Computed values

compound, symmetry, method, formation enthalpy [eV per atom]
Ca2ZnH6, I4/mmm, PBEsol, -0.39